First-principles data

trigonal Sn2RhLa6 in P31m, neutral Rh interstitial, 27-atom cell, from the pure elements by PBEsol → E_f -1.23 eV
orthorhombic FeLi2Br4 in Cmmm, Bi substitutional on Fe, 1 in 4 by PBEsol → computed largest E_g near the Fermi energy 0.865 eV, computed HOMO-LUMO gap 0.000 eV
tetragonal Al2Ru3TaTi4(110) slab in P4mm, 4.3 Å film by r2SCAN → density of states within about 0.2 eV of the Fermi energy 0.806 states/eV per atom
tetragonal Rb2Cs2OAt2 in I4/mmm by r²SCAN+D4 (remark: doubtful) → m_h* (harmonic average over directions) 1.609 mₑ
cubic Zn3Zr3N in Fd-3m, Ta substitutional on Zr, 1 in 12 by r2SCAN → a-axis length 12.04 Å, average distance from the impurity site to the 2 nearest atoms 2.165 Å, relative change in mean atomic volume -0.938 %
Pd3S in Cmcm, (100) surface, 3.7 Å film by r²SCAN+SOC → density of states within about 0.2 eV of the Fermi energy 0.915 states/eV per atom
tetragonal ZnTa in P4/nmm by optB88-vdW → mean atomic volume 16.9 Å^3/atom
TiTaMoRh in F-43m by optB86b-vdW → density of states within about 0.2 eV of the Fermi energy 0.503 states/eV per atom, mean magnitude of the group velocity on the Fermi surface 3.417 10⁵ m/s
orthorhombic NbLu3O7 in Cmcm by PBEsol → mean atomic volume 12.4 Å^3/atom
SnSi9 in I-4, neutral Si vacancy (site 2 of 3), 30-atom cell, Sn-rich by MS1 (remark: doubtful: it includes the strain energy of another functional's geometry) → E_f 3.65 eV
trigonal Pt3CaB in P-31m, neutral Ar in an interstitial position, 30-atom cell, from the pure elements by HSE06 (remark: doubtful: it includes the strain energy of another functional's geometry) → E_f 7.11 eV
NbPt in Pmma, (100) surface, 6.9 Å film by PET-OMat-S (machine-learned potential) → γ_surf 1.95 J/m2